DFT results

## bare monoclinic HfO2(-111), surface Hf atom (bonded to 6 O, and to N of the adsorbate; 0.8 Å below the adsorbate-free surface's top heavy atom; one of 2 alike) beside intact adsorbed HfCp(NMe2)3, coverage 0.76 per nm²
r2SCAN ΔSCF on r2SCAN+rVV10 geometries results
remark: its lab check passed, but had no case like this; its calibration, in a metal, may not carry over; less sure for a transition metal in a compound
Hf 4f7/2 XPS binding energy referred to the vacuum level of the surface before adsorption and calibrated to a single measured peak: 21.33 eV